Calculated properties

trigonal Sc$_2$O$_2$Se (P$\bar{3}$m1, No. 164) by r2SCAN+rVV10 => V/N 14.2 Å³/atom
cubic Nb$_3$Ru (Fm$\bar{3}$m, No. 225) by PET-MAD-S 1.6 (machine-learned potential) => V/N 16.8 Å³/atom
monoclinic Nb$_5$VN$_3$ (Cm, No. 8) by PET-OMat-S (machine-learned potential) => V/N 13.3 Å³/atom
monoclinic CsRbNa$_2$Cd$_2$O$_4$ (Cm, No. 8) by AM05 => V/N 19.4 Å³/atom